Computed values

Formula, Symmetry, System, Method, CBM depth below vacuum [eV]
C1 I2 Y2, P-3m1, "nanosheet, 2 layers", HSE06+D3, 4.4